Simulation summary

Task: estimate the GGA-PBEsol result for Li12Mn4SO11 (Amm2) (remark: not the ground state).
Answer: longest S–X distance (X = first-shell neighbor) 2.210 Å

Q: What does MACE-MPA-0 (machine-learned potential) give for SnSi3Se8 (Pmmm)?
A: The V/N is 24 Å^3/atom.

Task: estimate the GGA-PBE result for cubic MgO (Pm-3n) ((001) biaxial strain, ε = -3%).
Answer: strain-induced change in total energy 18.52 meV atom⁻¹ and average in-plane stress (σxx + σyy)/2 (tensile > 0) -6.733 GPa

Q: What does GGA-PBE give for tetragonal TiSnBa2O6 (P4/mmm) ((001) biaxial strain, ε = +1.5%) (remark: without LO-TO splitting)?
A: The top zone-centre optical mode is 662 cm-1.

Task: estimate the PBE+D3(BJ) result for rhombohedral InSbSe2Te (R3m) ((0001)-plane biaxial strain: +2%, cell clamped out of plane).
Answer: lowest optical-branch frequency at the BZ center (negative for an imaginary mode) 40.04 cm-1

Q: What does GGA-PBEsol give for NbPSe (Immm) (+3% uniaxial strain along [010])?
A: The density of states within about 0.2 eV of the Fermi energy is 0.528 states/eV per atom, the strain-induced change in total energy is 9.888 meV atom⁻¹ and the longitudinal stress in uniaxial tension (+) or compression (−) is 5.322 GPa.

Q: What does PET-OMat-S (machine-learned potential) give for trigonal GaInSb2 (P3m1)?
A: The V/N is 33 Å^3/atom.

Task: estimate the rSCAN result for Ag2CuAl (P4/mmm) (at 16 GPa).
Answer: density of states within about 0.2 eV of the Fermi energy 0.257 states/eV per atom and average Fermi velocity 11.81 10⁵ m/s